Computed values

When an O atom (bonded to 3 In and 1 Zn; 2.72 Å from the defect) at interstitial H (charge +1; as a hydroxyl; nearest metals In at 2.7 Å, Ga at 2.7 Å, In at 2.7 Å, In at 2.8 Å and In at 2.9 Å) in non-crystalline In–Ga–Zn oxide with [In]:[Ga]:[Zn] = 4:1:1 is calculated with HSE06 on r2SCAN geometries (remark: such values missed their lab check; a learned potential made the glass), the ¹⁷O quadrupole coupling constant (C_Q) is 1.23 MHz.
We ran ωB97X-D3(BJ) on the product adduct in the gas-phase ligand-exchange reaction of CrO2Cl2 with Al(CH3)3 to give CrO2(CH3)Cl and Al(CH3)2Cl (S = 0) and found that its entropy relative to the separated reactants at 298 K and 1 bar is -164.1 J/(mol K), its O···Al separation in the additional bonding contact between the reactants is 1.99 Å, its MBO of the extra O–Al bond between the two reactants is 0.41 and its Hirshfeld charge of the first reactant fragment is -0.09 e.
When the aqueous cleavage of the Ge-Si bond of Ge(SiH3)3-SiH3 (a cluster model of SiGe) by OH⁻ (3 further explicit waters, etchant at 1 mol/L, direct path with no adduct) is calculated with ωB97M-V/C-PCM//B3LYP-D4 (remark: this method missed its lab check), the Gibbs free energy of the reactant complex relative to the separated reactants at 25 °C is 40.0 kJ mol⁻¹, the intermediate free energy referenced to the free reactants (bond broken, entering group bonded to the centre, 25 °C) is 118.0 kJ mol⁻¹, the ΔG‡(TS2, H transfer) measured from the separated reactants at 25 °C is 130.2 kJ mol⁻¹ and the ΔG(separated reactants → product complex) at 25 °C is 45.9 kJ mol⁻¹.
When Er on Cu's site in Cu2O (Pn-3m) is calculated with DFT-HSE06 (remark: a further charge may be stable), the upper limit of the stable charge-state range is 2 e and the lowest value of q among the stable charge states is 0.00 e.
We ran DFT-PBEsol on Sb(As) in aluminium arsenide (neutral charge state) and found that its d(Sb–Al) for the 4 closest Al atoms is 2.60 Å and its spring constant along the Sb–Al axis for each of the 4 nearest Al atoms is 6.3 eV/Å².
When the gas-phase reaction [Ge(NMe2)2]2 → 2 Ge(NMe2)2 is calculated with r2SCAN-D4//PBE0-D3(BJ) (remark: not checked against measurements), the heat of dissociation at 298 K is 76.8 kJ mol⁻¹.
When C15 Ir2Sc is calculated with DFT-r2SCAN (remark: the lattice has imaginary phonons at 295 K in one or more functionals), the unit-cell parameter a is 7.359 Å. Experimentally, Ir2Sc (Fd-3m) has a = 7.346 Å (C15 Cu2Mg type).
When Ge(Ni) in orthorhombic nickel monosilicide (Pnma) is calculated with LAK + defect scattering theory (remark: not checked against measurements), the direction-averaged residual resistivity per atomic percent in the dilute limit is 20.1 μΩ cm per at.%.
When one V atom on free-standing pristine monolayer InSe is calculated with r2SCAN+rVV10 (remark: not checked against measurements; the highest hop lies on one face, not in the crossing), the penetration barrier through the sheet from the most stable site is 1.53 eV.
When gas-phase HfCl3Br fragmenting into HfCl3 and atomic bromine is calculated with r2SCAN-D4//ωB97X-D3(BJ) (remark: not checked against measurements), the bond dissociation energy (BDE) at 0 K is 4.57 eV.
We ran r2SCAN on r2SCAN+rVV10 geometries on Si in place of Hf at the head-to-tail 90° domain wall on (011) in polar orthorhombic (Pca21) HfO2 (a twin that exchanges b and c, by the operation (a,c,b), charge 0, defect at (0.5, 0.5, 0) of the non-polar parent's cell, one defect per 74 Å² of wall) (remark: not checked against measurements; the wall slides freely from some places) and found that its defect-to-DW binding energy (positive means attraction) is 1.015 eV.
When As(Cd) in wurtzite cadmium(II) sulfide is calculated with r2SCAN+rVV10, the unpaired-spin count for q = +3 is 0.0, the unpaired-spin count for q = +2 is 1, the unpaired-spin count for q = +1 is 0.0, the unpaired-spin count for q = 0 is 1, the As site-projected magnetic moment inside the PAW augmentation sphere, defect charge +2 is 0.09 μ_B and the As site-projected magnetic moment inside the PAW augmentation sphere, defect charge 0 is 0.36 μ_B.